DFT results

Calculations on aqueous-phase [Ni(C2O4)(OH)(H2O)3]− (octahedral, triplet, ligand bound by 2 carboxyl O; ligand, in any protonation state: oxalate) with B3LYP-D4/C-PCM with no outer waters yield a minimum Ni–O_carboxyl bond distance of 2.061 Å, a max r(Ni–O) for bound carboxyl O of 2.066 Å, a Ni–OOH distance of 1.985 Å, a r_min(Ni–O_water) of 2.147 Å and a greatest nickel–oxygen bond length to an aqua ligand of 2.160 Å.